Formula  Case  Theory  Remark  Result
oxygen vacancy (V_O) in the vicinity of the Al2O3/GaN(0001) interface  4.7 Å from the N-face GaN (000-1) interface (interface 2) into the amorphous Al2O3, bonded to 3 Al, E_F at the GaN VBM, O2-molecule reservoir  HISS  one site in one model; not checked against measurements  formation energy, charge state +1 3.07 eV; formation energy, charge state 0 6.55 eV
C_O with added F near the a-Al2O3/a-InGaZnO4 interface  d_int = 2.8 Å (in a-InGaZnO4, from interface #1)  HISS  one site in one model; includes a wider rearrangement of the stack; an unsure charge correction; not checked against measurements  F binding energy at fixed charge state q = +4 (free-atom reference, positive = bound) 3.44 eV; binding energy E_b referenced to an isolated F atom, positive for a bound state, for the Fermi level at the valence band maximum of amorphous InGaZnO4 3.44 eV; dissociation energy for release of a free F atom, E_F at midgap of a-InGaZnO4 3.84 eV; F binding energy with E_F at the conduction band edge of a-InGaZnO4 (free-atom reference, positive = bound) 5.62 eV